DFT results

Formula & Symmetry & System & Method & Remark & Result \\
\hline
Sn2AsTe & R-3m & Se substituting for Te, 1 in 7 & PET-MAD-S 1.6 (machine-learned potential) & - & substitution energy -0.2 eV \\
Zr$_{8}$NO$_{3}$ & C2/m, #12 & neutral vacancy on the zirconium sublattice (VZr) (site 1 of 3), 36-atom cell, from the pure elements & PBEsol & - & formation energy 3.4 eV \\
Na$_{4}$RbI$_{5}$ & C2/m, #12 & neutral vacancy on the iodine sublattice (VI) (next to 4 Na and 2 Rb), 30-atom cell & r2SCAN+rVV10 & - & net spin moment of the cell 1 μB; largest spin moment on one atom 0.037 μB \\
Sc$_{3}$CAs (100) & Cmcm, #63 & 5.3 Å film & vdW-DF2 & doubtful: it includes the strain energy of another functional's geometry & surface energy 1.6 J/m2 \\
MgAg$_2$SiTe$_4$ & I$\bar{4}$2m & - & optB88-vdW & - & hole mass (harmonic mean over directions) 0.177 m_e \\
Ir$_{5}$V$_{3}$ & Amm2, #38 & palladium incorporated on the iridium sublattice ($\mathrm{Pd_{Ir}}$) (site 2 of 3), 1 in 20 & r2SCAN & - & density of states within about 0.4 eV of the Fermi level 0.783 states/eV per atom \\
USeTe & Pnma, #62 & - & vdW-DF2 & - & calculated band gap 0.0 eV \\
VZrHfS$_{6}$ & R3, #146 & sheet, 2 layers & rMS-RPBEl & - & density of states within about 0.2 eV of the Fermi level 0.345 states/eV per atom; spin polarisation near the Fermi level 99.00 %; largest spin moment on one atom 1.180 μB \\
CsBr3 & Pnma & - & HSE06 & - & calculated widest gap near the Fermi level 3.507 eV; calculated gap between filled and empty levels 3.507 eV \\
Ga$_{2}$NiBa (11-20) & R-3m, #166 & 8.3 Å film & r2SCAN+SOC & doubtful & density of states within about 0.2 eV of the Fermi level 0.909 states/eV per atom \\
hexagonal Mn3Ge & P63/mmc & - & HSE06 & - & formation energy 0.0 eV/atom \\
CuNiLaSi$_{2}$ (100) & I-4m2, #119 & 4.1 Å film & HISS & - & calculated band gap 0.0 eV \\
C1b MnNiSb & - & neutral vacancy on the manganese sublattice (VMn), 24-atom cell, from the pure elements & PET-OMat-S (machine-learned potential) & - & formation energy 0.8 eV \\
PtHf$_{2}$Se$_{4}$Te$_{2}$ & - & neutral vacancy on the tellurium sublattice (VTe) (next to 3 Hf) in a sheet, 27-atom cell, from the pure elements & WC & doubtful: it includes the strain energy of another functional's geometry & formation energy 1.8 eV \\
ZrVSi2O7 & C2 & neutral Zr interstitial, 33-atom cell, from the pure elements & SCAN+rVV10 & doubtful: it includes the strain energy of another functional's geometry & formation energy 4.0 eV \\
RhNb$_{14}$Ta & P4/mmm, #123 & neutral vacancy on the niobium sublattice (VNb) (site 2 of 5), 32-atom cell & HISS & - & density of states within about 0.4 eV of the Fermi level 0.834 states/eV per atom \\
VBa$_{2}$N$_{3}$ & Cmcm, #63 & neutral vacancy on the nitrogen sublattice ($\mathrm{v_{N}}$) (5-fold site), 36-atom cell, from the pure elements & LDA & doubtful: it includes the strain energy of another functional's geometry & formation energy 3.3 eV \\
Zn$_{3}$Cd$_{4}$SeTe$_{6}$ & R3m, #160 & - & HSE06 & - & calculated widest gap near the Fermi level 1.389 eV; calculated gap between filled and empty levels 1.389 eV \\
AlGaCuHf & Pmmm, #47 & gold incorporated on the gallium sublattice (AuGa), 1 in 8 & rev-vdW-DF2 & - & density of states within about 0.4 eV of the Fermi level 0.401 states/eV per atom \\
Zn$_{4}$CuCa$_{2}$Si$_{3}$ & C222, #21 & tin incorporated on the silicon sublattice (SnSi) (4-fold site), 1 in 9 & vdW-DF-cx & - & density of states within about 0.4 eV of the Fermi level 0.266 states/eV per atom \\
ZnGeO$_{3}$ ilmenite & - & - & r2SCAN & - & formation energy -1.8 eV/atom \\
Ni$_{3}$Pt$_{2}$ & Pm, #6 & - & AM05 & doubtful: it includes the strain energy of another functional's geometry & formation energy 0.0 eV/atom \\
Pd$_{7}$Mn$_{3}$ & C2/m, #12 & - & MACE-MPA-0 (machine-learned potential) & not the ground state & bulk modulus 139 GPa \\
Cd4HgS4Se & Imm2 & - & HISS & - & calculated smallest direct gap 1.782 eV; hole mass (harmonic mean over directions) 0.418 m_e \\